DFT results

1. Ba3In2Te6 [C2/c]: r2SCAN+rVV10 energy separation ΔE to the next valence band 0.00 eV
2. ZnScInSe3 [Cmcm]: r2SCAN+rVV10 energy separation ΔE to the next valence band 0.56 eV